{"formula": "hexagonal La₂O₃", "sg": "P3̄m1", "case": "Y_La-Zr_La associate, charge 0, spin 1/2, about Cs symmetry, nucleus: La with 7 O at 2.37 to 2.97 Å, 3.62 Å from the atom with the most spin, mean of 2 alike", "xc": "PBEsol on HSE06 geometries", "remark": "this charge is never the stable one", "site spin magnetisation (Voronoi-cell integration) [electrons]": 0.063}
{"formula": "diamond cubic Si", "case": "C_Si-Crᵢ associate, total magnetic moment 5 μB for q = +1 and 4 μB for q = 0, metastable configuration at q = +1", "xc": "HSE06", "remark": "the pair isn't bound at some charges", "offset ΔQ of the potential energy curve minima for charge states +1 and 0 [amu^½ Å]": 6.11, "ΔR_max between charge states +1 and 0 [angstrom]": 0.54}
{"formula": "MoH2Cp2 adsorbed on Mo(321) precovered with 10.8 H per nm²", "case": "lateral cell area: 1.67 nm²", "xc": "optB88-vdW//rev-vdW-DF2", "remark": "the same calculation in rev-vdW-DF2 missed its lab check on clean surfaces; an adsorbate's ring lies on the surface, and has nearly left its metal", "energy of adsorption (negative = exothermic) [eV]": -2.66}
{"formula": "rhombohedral LaAlO₃", "sg": "R3̄c", "case": "Sc_Al, spin-polarized, total moment 1 μB at charge state +1 and 0 μB at charge state 0", "xc": "HISS", "offset ΔQ of the potential energy curve minima for charge states +1 and 0 [amu^½ Å]": 2.70, "ΔR_max between charge states +1 and 0 [angstrom]": 0.22}
{"formula": "low-cristobalite SiO₂(101) (single-silanol coverage: 4.9 nm⁻²)", "case": "band of the bend of OH bonded to Si (mixed with the Si-O stretch of OH bonded to Si; the 3rd highest in wavenumber of 4 such; one mode per cell) at the reacting site after the step O-H* + Si(nPr)(OMe)3 → O-Si(nPr)(OMe)2* + MeOH, A_cell = 1.6 nm²", "xc": "r2SCAN+rVV10", "remark": "the product may have lower forms", "contrib. of named motion to band [%]": 45}
{"formula": "surface reaction NH₃(ads) + O(ads) → NH₂(ads) + OH(ads) on Rh(100)", "xc": "r2SCAN+rVV10//rev-vdW-DF2", "remark": "the same calculation in rev-vdW-DF2 missed its lab check; the barrier may be too low, as DFT didn't follow the whole path", "Ea relative to separately adsorbed reactants [eV]": 0.55}
{"formula": "orthorhombic Ni₂Si", "sg": "Pnma", "case": "unsupported (001) film with a thickness of 1.05 nm, made, [010] transport at 300 K, 18 atomic layers, two Ni-terminated surfaces with an as-cut outer Ni–Si interlayer distance of 0.64 Å", "xc": "r2SCAN", "remark": "not checked against measurements", "ballistic conductance per unit width [G₀/nm]": 7.32, "ballistic electrical conductance divided by cross-section area [×10¹⁵ S/m²]": 0.539, "Sharvin conductance per unit area relative to the bulk value": 0.829, "fraction of bulk conductivity at the same constant scattering time": 0.643}
{"formula": "extra In atom in amorphous SiOₓ with x = 1.75", "case": "charge state 0, averaged over the lowest-energy site in each cell", "xc": "PBEsol on r2SCAN geometries", "remark": "not checked against measurements; the glass is a bond-switching model", "insertion energy relative to bulk In [eV]": 2.07, "E_sol (ref. free In atom) [eV]": -0.65}
{"formula": "InP (F-43m) with Ca on 3.12% of the In sites (6.1×10²⁰ cm⁻³)", "case": "periodic array of neutral dopants, at the undoped r2SCAN+rVV10 lattice, no spin-orbit coupling", "xc": "HSE06 on r2SCAN geometries", "remark": "not checked against measurements", "Ω_cell × rms hole–dopant matrix element Mkk′ for k and k′ 0.53 Å⁻¹ apart at 0.23 eV from the band edge [eV Å³]": 43}
{"formula": "cleavage of SiH₂I₂* into SiH₂I* + I* on a NiSi₂(111) slab terminated by Si and pre-covered by 1.7 PF₃ per nm²", "case": "lateral cell area: 1.15 nm²", "xc": "harmonic transition-state theory on RPBE//rev-vdW-DF2", "remark": "an adsorbed state may be short-lived; only an estimate, as no saddle converged", "log10 of the reverse rate coefficient in s⁻¹ per surface site at 300 °C, for unit coverages of the reacting species": -0.9}
{"formula": "amorphous In-Zn-O with In:Zn = 5:1", "case": "O atom (bonded to 3 In; 3.93 Å from the defect) at an O vacancy (charge +2; the missing O was bonded to 4 In; nearest metals In at 2.0 Å, In at 2.5 Å, In at 2.9 Å, In at 3.0 Å and Zn at 3.2 Å)", "xc": "HSE06 on r2SCAN geometries", "remark": "such values missed their lab check; a learned potential made the glass; includes a lasting rearrangement of the glass", "C_Q(¹⁷O) [MHz]": 4.32}
{"formula": "HfZrO₄", "sg": "Pc", "case": "Mg_Hf-N_O associate, polar orthorhombic phase, Hf and Zr in alternate (001) planes, charge +2, at a 3-fold site of O, C1 symmetry, local vibrational mode: the 2nd highest of 2, an asymmetric O-N-O stretch", "xc": "HSE06 at r2SCAN's lattice", "remark": "its lab check passed, but had no case like this", "harmonic wavenumber ν̃ [1/cm]": 1029}
{"formula": "hexagonal WC", "sg": "P6̄m2", "case": "unsupported (0001) film with a thickness of 0.71 nm, made, 5 atomic layers thick, W-terminated top and bottom, top side covered with 6.8 ordered O adatoms per nm²", "xc": "r2SCAN", "remark": "this method missed its lab check on elements' work functions", "WF (avg. of top and bottom faces) [eV]": 5.24}
{"formula": "amorphous 2:1:3 indium-gallium-zinc oxide", "case": "O atom (neighbours Zn at 1.96 Å (which has 5 O), Zn at 2.06 Å (4 O), In at 2.17 Å (5 O), In at 2.31 Å (5 O)), no defects, quench #7", "xc": "LAK ΔSCF on r2SCAN geometries", "remark": "not checked against measurements; a learned potential made the glass", "O 1s core-level shift (CLS) from the mean O binding energy in the pristine film [eV]": 0.19}
{"formula": "wurtzite GaN", "sg": "P63mc", "case": "Mn on Ga's site next to a vacancy of Ga, charge +1, spin 2, about C1 symmetry, nucleus: Ga with 4 N at 1.93 to 1.96 Å, 6.11 Å from the atom with the most spin", "xc": "DD-PBE0 on HSE06 geometries", "remark": "a state with opposed spins is lower; the ground state is unsure; the isotropic part lacks core polarization", "Fermi contact term for ⁶⁹Ga [MHz]": -23.2, "b(⁶⁹Ga) (axial hf term, A∥ = a + 2b) [MHz]": 0.23}
{"formula": "adsorbed AlH(CH₃)₂ on the aluminum-terminated (110) surface of Al₃Ti already bearing 3.6 N(CH₃)₂ per square nanometer", "case": "lateral cell area: 1.4 nm²", "xc": "r2SCAN+rVV10//rev-vdW-DF2", "remark": "the same calculation in rev-vdW-DF2 missed its lab check on clean surfaces; the layer rearranges into a higher form than its reference, and a lower one may exist; an adsorbed state may be short-lived; it may split as it lands; it binds differently on the clean surface", "shift in adsorption energy vs. the clean surface (positive if weaker) [eV]": 0.43}
{"formula": "hafnon (HfSiO₄)", "case": "B_Si-N_O associate, global-minimum configuration found for each charge state", "xc": "HSE06", "remark": "the pair may not be bound; not checked against measurements", "relaxation volume (charge state -2, electron reservoir at the VBM) [Å3]": -1.9, "relaxation volume ΔV_rel of the -2 charge state, Fermi energy at the conduction band edge [Å3]": -9.8, "dE_f/dε_∥ ((001) biaxial strain, tension positive, charge state -2, EF = E_VBM) [meV/%]": 33, "strain derivative of the defect formation energy for uniaxial stress along [100] (tensile strain positive), charge state -2, EF at the VBM, minimum over defect orientations [meV/%]": 14, "upper limit over orientations of the formation energy vs. tensile strain slope, uniaxial stress along [100], charge -2, Fermi energy at the valence band edge [meV/%]": 18}
{"formula": "gaseous Y(OH)(OEt)2⁻", "case": "doublet, anion of: diethoxo(hydroxo)yttrium", "xc": "ωB97X-D3(BJ)", "net atomic charge of yttrium in the Hirshfeld scheme [e]": 0.22, "net Hirshfeld charge of the hydroxide ligand [e]": -0.38, "Hirshfeld charge of each OEt ligand [e]": -0.42, "Hirshfeld Nα − Nβ for the Y atom": 0.94, "spin population (Hirshfeld) of the hydroxido ligand": 0.01, "Hirshfeld spin population on each ethoxo ligand": 0.02}
{"formula": "theta-Al₂O₃", "case": "F_O-Hᵢ associate, charge -1, spin 1/2, on the O site with 3 Al at a mean 1.83 Å, about C1 symmetry, nucleus: Al with 6 O at 1.79 to 2.03 Å, 3.24 Å from the atom with the most spin", "xc": "PBEsol on HSE06 geometries", "remark": "this charge is never the stable one", "e²qQ/h of ²⁷Al [MHz]": -7.14, "site spin magnetisation (Voronoi-cell integration) [electrons]": 0.013}
{"formula": "extra thallium atom in fluorosilicate glass (SiOF) with F content of 7%", "case": "charge state 0, averaged over the lowest-energy site in each cell", "xc": "r2SCAN+rVV10 on r2SCAN geometries", "remark": "not checked against measurements; the glass is a bond-switching model", "insertion energy relative to bulk Tl [eV]": 1.71, "E_sol (ref. free Tl atom) [eV]": -0.64}
{"formula": "reconstruction of the F-bearing fluorinated (1̄11) facet of m-HfO₂, after HF adsorption (0.8 molecules nm⁻²)", "case": "reaction HF(g) → HF(surface, split or whole), A = 1.31 nm² per surface cell", "xc": "r2SCAN+rVV10", "remark": "not checked against measurements; a rebuilt layer, which a real surface needn't reach", "mean energy of reaction for building up this coverage from zero [eV]": -1.13}
{"formula": "Ge on Ga's site with added H near the interface of Al2O3 on cation-terminated In0.5Ga0.5As(001)", "case": "distance into In₀.₅Ga₀.₅As from interface 1: 3.6 Å (upper cation-terminated (001) face of In₀.₅Ga₀.₅As, Al₂O₃ overlayer)", "xc": "HSE06", "remark": "one site in one model; not checked against measurements", "energy gain on capture of a free H atom (positive if bound) without change of the charge state +1 [eV]": 0.88, "energy gain on capture of a free H atom (positive if bound) without change of the charge state 0 [eV]": 1.91}
{"formula": "H_i near the a-HfO₂/a-Al₂O₃ interface", "case": "d = 5.8 Å from interface 1 into a-HfO₂, bonding: 1 O (q = +1), 3 Hf (q = -1), EF = VBM of a-HfO₂, reference: molecular H₂", "xc": "HSE06", "remark": "one site in one model; its depth differs with its charge; not checked against measurements", "formation energy of the -1 charge state [eV]": 4.86}
{"formula": "perovskite CaTiO3 with 1 K for Ca and 1 Ta for Ti in 8 formula units", "case": "one quasi-random cell, stress-free, space group P1, pseudocubic axes a ≤ b ≤ c", "xc": "LDA", "remark": "the same calculation in r2SCAN+rVV10 missed its lab check; the perovskite cell's tilts and polarity may come from its cation order; the cell is polar, so this may be a frozen ferroelectric's response", "wavenumber of the soft transverse optical phonon polarised along a [1/cm]": 95, "soft-mode frequency (E ∥ b) [1/cm]": 48, "soft-mode frequency ωs in the c direction [1/cm]": 125, "fraction of the a-axis ionic permittivity due to the soft mode": 0.14, "fractional soft-mode contribution to ε_ion along b": 0.71, "soft-mode dielectric strength normalised to the sum over all polar phonons (E ∥ c)": 0.10}
{"formula": "Sc/Cl co-substituted polar orthorhombic ZrO₂, Sc at 3.12% of the cation sublattice and Cl at 1.56% of the anion sublattice", "case": "fully relaxed, one Zr₃₁ScO₆₃Cl SQS, lowest unconstrained polarization switching pathway found for 32 f.u.", "xc": "r2SCAN+rVV10", "remark": "the saddle is unconfirmed", "transition-state cell volume normalized per cation site [Å3]": 34.36, "computed band gap (at the transition state) [eV]": 4.43}
{"formula": "formation of Co(CO)₃* and CO* from Co(CO)₄* on the Co/Si-terminated (100) facet of CoSi already carrying 13.7 Si adatoms per nm²", "case": "lateral cell area: 1.17 nm²", "xc": "RPBE//rev-vdW-DF2", "remark": "the saddle has no imaginary mode on a rigid slab; the surface itself rearranges", "transition-state energy referenced to the vapor-phase reactant [eV]": -0.57}
{"formula": "5-layer stack of H-MoTe2 in AbA BcB CaC AbA CaC stacking", "case": "anion positions in capital letters, lowest atomic plane first", "xc": "rev-vdW-DF2 with spin-orbit coupling", "remark": "not checked against measurements", "computed band gap [eV]": 0.72}
{"formula": "zinc-blende ZnSe", "sg": "F4̄3m", "case": "Au_Zn, charge -1, atom: Zn with 4 Se at 2.41 to 2.47 Å, 4.0 Å from the defect", "xc": "r2SCAN ΔSCF", "remark": "such values missed their lab check, which had only other elements", "ΔEB(Zn 2p) relative to the perfect crystal [eV]": -0.42, "initial-state component of the zinc 2p XPS chemical shift, referenced to the defect-free host [eV]": -0.40, "screening contribution to the Zn 2p binding-energy shift with respect to the pristine crystal [eV]": -0.02}
{"formula": "H₂O₂/F⁻ oxidation of the Si-Si bond in the silicon cluster model SiH₂F-SiH₃, in water", "case": "stepwise oxidation by 1 molar preassociated etchant with 3 added explicit waters", "xc": "ωB97M-V/SMD//B3LYP-D4", "remark": "this method missed its lab check; no saddle was found, so a constrained structure stands in for it", "relative electronic energy of TS1 (Si–O formation and H transfer, separated reactants set to zero) [kJ mol⁻¹]": -6.4}
{"formula": "cubic GaAl₃P₄", "sg": "P4̄3m", "case": "Cu_Ga, alloy with an ordered atomic arrangement", "xc": "HSE06", "nearest-neighbour Cu–P distance, charge state +1 [angstrom]": 2.34, "Cu off-site displacement, q = +1 [angstrom]": 0.01, "nearest-neighbour Cu–P distance, charge state 0 [angstrom]": 2.30, "Cu off-site displacement, q = 0 [angstrom]": 0.09, "nearest-neighbour Cu–P distance, charge state -1 [angstrom]": 2.33, "Cu off-site displacement, q = -1 [angstrom]": 0.01}
{"formula": "Si₀.₅Ge₀.₅(100) with OH on the Si atom and H on the Ge atom of every dimer, alternating sides along the row", "case": "band of the bend of OH bonded to Si (mixed with the Si-O stretch of OH bonded to Si; motion of the slab's own bonds; one mode per cell) at the reacting site before the step O-H* + MoO2Cl2 → O-MoO2Cl* + HCl, A_cell = 1.2 nm²", "xc": "rev-vdW-DF2", "remark": "one random arrangement of the alloy", "band position (harmonic approximation) [1/cm]": 858}
{"formula": "one Ga atom on suspended single-layer h-BN with a 21.8° tilt GB made of 5-7 rings, N-N bonded", "case": "relaxed adsorption configuration, approached from below", "xc": "r2SCAN+rVV10", "Bader charge of Ga [e]": 1.13, "m_Hirshfeld(Ga) [μ_B]": 0.72, "net magnetic moment (spin) [μ_B]": 1, "shortest gallium–nitrogen distance [angstrom]": 1.85}